Computed values

At the transition-state theory on r2SCAN+rVV10 (no better than guessing on published processes) level, the initial uptake of MoO2Cl2 with no inhibitor on Cu(111) (clean) vs. a-HfO2 (6.7 OH nm⁻²) (precursor partial pressure 10 Pa) (remark: this method missed its lab check on sticking probabilities; first steps on ideal surfaces, not a film's selectivity; one patch of a glass that a learned potential made; this approach missed its lab check on selectivity) shows a log10 of the uptake rate on Cu(111) over that on HfO2 (250 °C) of -0.1.